Calculations on GaN(0001), with NH2 on three in four of the top Ga atoms and NH3 on the rest, after adsorbing 3.8 HCl per nm² (1.05 nm² cell) with r²SCAN+rVV10 (remark: a rebuilt layer, which a real surface needn't reach; the polar slab has an unscreened field) yield an initial-state mean Bader charge of the surface nitrogen atoms that go on to bond 1 added H of -1.54 e, a mean QTAIM (Bader) atomic charge of surface N in the modified surface, 1 added H attached of -1.44 e, a mean N–Ga back-bond length before modification, for back bonds that stay intact, surface N bonded to 1 of the added H of 1.944 angstrom and a ⟨d(N–Ga)⟩ of the intact back bonds after modification for surface N bonded to 1 of the added H atoms of 1.947 angstrom.

Calculations on the etch step (*Ge)(*GeCl)(*Si)SiCl + H(g) → Si-H-Ge, with the radical bridging the two atoms whose bond has parted (H• breaking the Si-Ge back bond, from the Si side) on Si0.5Ge0.5(100) (2×1) reconstruction with one Cl on each atom of the dimers (periodic surface cell, 1.22 nm² in area) with RPBE//r²SCAN+rVV10 (remark: not checked against measurements; one random arrangement of the alloy) yield a reactant adsorption energy before reaction (negative means binding) of 0.10 eV.

Calculations on the (H_i–V_O) defect complex in θ-Al2O3 (charge +1, at a 3-fold site of O, Cs symmetry, local vibrational mode: the only one, mainly a stretch of Al-H) with RPBE at r²SCAN's lattice (remark: the H fills the vacancy) yield a harmonic vibrational frequency of 1549 1/cm.

Calculations on the reaction Cl(g) → Cl(surface) on initially bare In0.5Ga0.5As(110), after adsorbing 4.1 Cl per nm² (1.46 nm² cell) with r²SCAN+rVV10 (remark: this method missed its lab check on metals; a rebuilt layer, which a real surface needn't reach; the alloy is an ordered stand-in) yield an avg. reaction energy, zero to current coverage of -3.22 eV.

With HSE06 ΔSCF on r²SCAN geometries, we obtain for an O atom (neighbours Ga at 1.87 Å (which has 4 O), Zn at 1.95 Å (4 O), In at 2.07 Å (4 O); 3.2 Å from the defect) at an O vacancy (charge +2; the missing O was bonded to 1 In and 2 Ga; nearest metals In at 1.9 Å, Ga at 2.2 Å, Ga at 2.7 Å, Ga at 3.4 Å and Ga at 3.5 Å) in In-Ga-Zn oxide (amorphous, 3:2:1 metal atomic ratio) (remark: not checked against measurements; a learned potential made the glass; includes a lasting rearrangement of the glass; without the cell's charged background, about 0.2 eV higher per unit of positive charge) a ΔBE(O 1s) relative to the O mean in the defect-free film of 0.55 eV.

Calculations on HfSSe (Se-Hf-S from the top) on ZrS2 in the AbC CbA stacking (bottom-up stacking notation, uppercase anions, strained into a commensurate 1×1 cell) with optB86b-vdW (remark: not checked against measurements) yield a change in electrostatic potential from the bottom vacuum to the top vacuum of 33.4 mV.

With r²SCAN-D4//ωB97X-D3(BJ), we obtain for the formation of NiH(SiCl3)Cl2 from NiCl2 and SiHCl3 by gas-phase oxidative addition (remark: the same calculation in ωB97M-V missed its lab check on transition metals' reaction enthalpies; a species has a lower, rearranged form; a species has a lower isomer; a species is a high-lying quintet, not what would really form) an enthalpy of reaction at 298 K of 268.1 kJ/mol.

With PBEsol (partly with r²SCAN force constants) + T-matrix and Boltzmann transport, we obtain for interstitial As in 4H-SiC [P63mc] (4H polytype, neutral, 1 unpaired electron, 1e20 defects/cm³, averaged over directions) (remark: the same calculation in r2SCAN missed its lab check; leaves out scattering by the defect's spin or reorientation; from a small supercell, whose images affect the defect strongly; rough, as a distortion around the defect is nearly unstable) a κ_lat at 300 K with defect-induced IFC changes alone (defect mass set to zero) of 165 W/(m·K).